[HSE06@PBE] MoCl3, sheet, +2.4% biaxial strain in its plane: theoretical smallest direct gap = 0.639 eV, largest spin moment on one atom = 0.001 μB
[SevenNet-0 (machine-learned potential)] zinc-blende gallium(III) antimonide [F-43m, no. 216], (001) plane strained biaxially by +3%, remaining dimensions unchanged: energy relative to the unstrained cell = 14.01 meV/atom, mean in-plane stress, positive in tension = 2.297 GPa
[MACE-MPA-0 (machine-learned potential)] CoNi3Si8 [Cmmm, no. 65]: volume = 13.3 Å³ per atom
[PET-OMat-S (machine-learned potential)] Sn2TeS [P4/mmm, no. 123]: elastic constant C44 = 9.46 GPa, Poisson's ratio (Hill average) = 0.305, longitudinal speed of sound in a polycrystal = 3.613 km/s, transverse speed of sound in a polycrystal = 1.913 km/s, elastic Debye temperature = 206.6 K
[LDA] Fe3Co4PtNi4 [Pmm2]: density of states within about 0.4 eV of the Fermi level = 1.062 states/eV per atom, spin polarisation near the Fermi level = -19.80 %, largest spin moment on one atom = 2.623 μB
[PBE+D3(BJ)] rock-salt lithium chloride, (001) plane strained biaxially by +2%, remaining dimensions unchanged: theoretical smallest direct gap = 6.406 eV [lab value: unstrained LiCl (NaCl structure, Fm-3m): band gap = 9.4 eV]
[PBE] IrMn [P4/mmm, no. 123], under uniaxial strain of +3% in the [110] direction (remark: doubtful): largest spin moment on one atom = 1.252 μB
[r2SCAN] CaPbTi2O6 [P4mm], +1.5% uniaxial strain along [110] (remark: doubtful): mean electron mass = 0.94 electron masses
[MACE-MPA-0 (machine-learned potential)] Sc3Al2N5 [Immm, no. 71]: lowest optical phonon at the zone centre (negative if imaginary) = -72.32 cm⁻¹
[PBE] In2AsSb [P3m1, no. 156]: volume = 32.7 Å³ per atom
[r2SCAN] SnSiS4 [C2, no. 5]: mean electron mass = 0.75 electron masses
[PBE] Nb5O12 [C2, no. 5], under biaxial strain of +0.8% in the (100) plane (remark: doubtful: the average over energy may be far from the value at the Fermi level itself, and can even change the other way): density of states within about 0.4 eV of the Fermi level = 0.264 states/eV per atom